Simulation summary

formula, system, method, remark, result
CH₃C(CH₃)O* → CH₃C(CH₂)O* + H* on N/Ti-terminated TiN(100), -, optB88-vdW//rev-vdW-DF2, not checked against measurements, reaction energy with each species adsorbed separately 0.03 eV
the reaction CH3CH(CH3)CHC(CH3)CH3* → CH3C(CH3)CHC(CH3)CH3* + H* on Ru(0001), -, RPBE//rev-vdW-DF2, not checked against measurements, reaction energy with each species adsorbed separately -0.31 eV
the reaction Mo(PhEt)2* → Mo(cyclo[C(CHCH3)CHCHCHCHCH])(PhEt)* + H* on Mo(110) precovered with 4.6 CN per nm², "1.75 nm² cell, PhEt: ethylbenzene", rev-vdW-DF2, this method puts whole depositions too far uphill, reaction energy with each species adsorbed separately -0.52 eV
bond cleavage in SiH₃SiH₂SiH₂* yielding SiH₂SiH₂* and SiH₃* on a hexagonal MoSi₂(101̄1) surface terminated by Si atoms, -, RPBE//rev-vdW-DF2, not checked against measurements; a bond is so stretched that an adsorbate may be little more than its pieces, reaction energy with each species adsorbed separately -0.68 eV
clean Si(001)-2×1, "reaction PH2C(CH3)3(g) → PHC(CH3)3* + H* (dissociative adsorption) at neighbouring atoms of two dimers in one row (bare Si and bare Si), 2.36 nm² cell", rev-vdW-DF2//r2SCAN+rVV10, not checked against measurements; the path was followed in a higher electronic state, ΔE_rxn from the separated reactants to the product -1.93 eV
reaction Al(CH3CH(CH2)CH3)2(EtCp)* → Al(CH3CH(CH2)CH3)(EtCp)* + CH3CH(CH2)CH3* on Al/Ir-terminated IrAl(110), -, r2SCAN+rVV10//rev-vdW-DF2, this method puts whole depositions too far uphill, reaction energy with each species adsorbed separately -0.41 eV
"CH₃C(a) → CH₃(a) + C(a), TaSi₂(101̄2), Si termination", -, rev-vdW-DF2, not checked against measurements; the surface itself rearranges, reaction energy with each species adsorbed separately 0.57 eV
methyl-functionalized amorphous SiO₂ (model of SiOCH) with 2.8 Si-CH₃/nm² and 1.4 OH/nm², "reaction O-H* + Ta(NMe2)5 → O-Ta(NMe2)4* + HNMe2 (Ta(NMe2)5 = pentakis(dimethylamido)tantalum) at a full inhibitor layer of bis(dimethylamino)dimethylsilane (bound by SiMe2(NMe2)2 + H* → SiC4H12N* + C2H7N; 0.7 per nm²), lateral cell area: 1.45 nm²", ωB97M-V//r2SCAN+rVV10, not checked against measurements; one patch of a glass that a learned potential made; the slab may have a lower form, reaction energy from the separated reactants to the adsorbed products -1.29 eV; reaction energy between isolated reactants and isolated products -0.75 eV
"SiBrCl₃* → SiBrCl₂* + Cl* on C49 TiSi₂(021) (Si-terminated, a < c < b setting)", -, RPBE//rev-vdW-DF2, not checked against measurements, reaction energy with each species adsorbed separately -0.64 eV
amorphous HfO2 with 6.7 OH per nm², "reaction [C4H9S]* + HfCp2Cl2 → Cl* + [C4H9S]Hf(C5H5)2Cl (HfCp2Cl2 = dichlorobis(cyclopentadienyl)hafnium) at a full inhibitor layer of butanethiol (bound by BuSH + OH* → C4H9S* + H2O; 3.3 per nm²), 1.19 nm² cell", optB88-vdW//r2SCAN+rVV10, not checked against measurements; one patch of a glass that a learned potential made; the separated products may be too high, reaction energy between isolated reactants and isolated products 0.78 eV
the reaction SiClN(C(CH3)(NCH3))(CH3)* → SiN(C(CH3)(NCH3))(CH3)* + Cl* on Ru/Si-terminated CsCl-type RuSi(110), -, optB88-vdW//rev-vdW-DF2, not checked against measurements, reaction energy with each species adsorbed separately 0.96 eV
clean W(110), "reaction Ru(tmm)(CO)3 → Ru(tmm)(CO)2* + CO* (Ru(tmm)(CO)3 = tricarbonyl(trimethylenemethane)ruthenium) at a full inhibitor layer of trimethoxy(propyl)silane (bound by Si(nPr)(OMe)3 → SiC5H13O2* + CH2O* + ½ H2; 2.0 per nm²), lateral cell area: 1.48 nm²", r2SCAN+rVV10, "not checked against measurements; a spectator ligand has slipped on or left its metal; other bonds change too; the inhibitors move aside, over an unknown barrier", reaction energy from the separated reactants to the adsorbed products -0.24 eV
reaction cyclo[CCCHCHCHCH]* → CHCHCHCHCC* on Mo/N-terminated β-Mo2N(001), -, RPBE//rev-vdW-DF2, not checked against measurements, reaction energy with each species adsorbed separately 0.61 eV
CCHCHCCHC(a) → CCHCHC(a) + CHC(a) on the rhodium (111) surface, -, optB88-vdW//rev-vdW-DF2, not checked against measurements, reaction energy with each species adsorbed separately 0.33 eV
reaction Ir(C2H4)2(Cp)* + H* → Ir(C2H4)2* + CpH* on Ir(111), -, r2SCAN+rVV10//rev-vdW-DF2, this method puts whole depositions too far uphill, reaction energy with each species adsorbed separately -2.60 eV
"F atom transfer from adsorbed SiFI₂ to the Si-terminated NbSi₂(101̄2) surface, leaving SiI₂*", -, r2SCAN+rVV10//rev-vdW-DF2, not checked against measurements; the surface itself rearranges, reaction energy with each species adsorbed separately -0.17 eV
amorphous Al₂O₃ with 7.2 OH/nm², "reaction O-H* + MoO2Br2 → O-MoO2Br* + HBr at a full inhibitor layer of acetylacetone (enol) (bound by Hacac + OH* → C5H7O2* + H2O; 3.6 per nm²), less one molecule per cell,, lateral cell area: 1.11 nm²", rev-vdW-DF2//r2SCAN+rVV10, not checked against measurements; one patch of a glass that a learned potential made; the slab has a lower form, reaction energy from the separated reactants to the adsorbed products -0.53 eV; reaction energy between isolated reactants and isolated products -0.57 eV
amorphous silicon oxycarbide with 9% C and no H (modelled as Si42C10O64), "reaction Si-C + NH3 → Si-NH2 + H-C of one molecule with one Si-C bond, lowest found in a search over such bonds", rev-vdW-DF2 on r2SCAN+rVV10 geometries, the same calculation in r2SCAN+rVV10 missed its lab check on reaction energies; the glass is a bond-switching model, "reaction energy ΔE referenced to the isolated molecule and the bare glass, negative if favorable -1.63 eV"
the reaction Al(CH3)Cl* → AlCl* + CH3* on Al-terminated RuAl(100), -, optB88-vdW//rev-vdW-DF2, this method puts whole depositions too far uphill, reaction energy with each species adsorbed separately 0.32 eV
CFC(O)CCO(a) → CFCO(a) + CCO(a) on the copper (111) surface, -, rev-vdW-DF2, not checked against measurements, reaction energy with each species adsorbed separately 0.15 eV
surface reaction C₂H₆* → C₂H₅* + H* on the Al-terminated γ-TiAl(110) surface, -, rev-vdW-DF2, not checked against measurements, reaction energy with each species adsorbed separately 0.17 eV
otherwise clean Si₀.₇₅Ge₀.₂₅(001)-(2×1) coherently strained to Si (−1.0% strain), "reaction H* + H* → H2(g) (recombinative desorption) at the two atoms of one dimer (Ge-H and Ge-H), 2.36 nm² slab cell", RPBE//r2SCAN+rVV10, not checked against measurements; one random arrangement of the alloy; other bonds change too; the surface rearranged as it relaxed, "energy change of reaction, final state = separated products 0.75 eV; ΔE_rxn (adsorbed products, before desorption) 0.78 eV; E_des of the gaseous product -0.03 eV"
β-Si3N4(0001) with 6.0 OH and 6.0 NH per nm², "etch step (*N)2SiF2 + H2O(g) → (*N)SiF2(OH) + *NH (H2O breaking the Si-N back bond; once the site has reacted with 1 HF; the site also has a dative bond to *NH2), 1.50 nm² cell", RPBE//r2SCAN+rVV10, "not checked against measurements; other bonds change too; the surface is metastable, as it has a lower form", "reaction energy E_rxn of product formation at the best site located, referenced to infinitely separated reactants -1.29 eV"